First-principles data

formula & space group & case & functional & calculated VBM–CBM gap [eV] \\
\hline
MoSi4Ti3 & Pmmm & -2.25% biaxial strain in (010), no Poisson relaxation & vdW-DF-cx & 0.0 \\